At the DFT (PBEsol) level, Ta4NbC4 in I4/m shows a DOS within ~0.4 eV of EF of 0.357 states/eV per atom.